Computed values

Compound & Case & Functional & Remark & Segregation energy from the film's middle (negative if favorable) [eV per Sm] \\
\hline
M-phase (P21/c) HfO$_{2}$ (001) film with 6 layers of metal ions and vacuum on both sides & p(2×1), clean surfaces, 2 Sm on Hf sites plus 1 O vacancy per 53 Å², dopants one cation layer below the surface & one-shot HSE06 on r2SCAN+rVV10 orbitals and geometries & the same calculation in r2SCAN+rVV10 missed its lab check; includes a move of the O vacancy to the surface; the doped film is only metastable with the dopants in the middle & -0.446 \\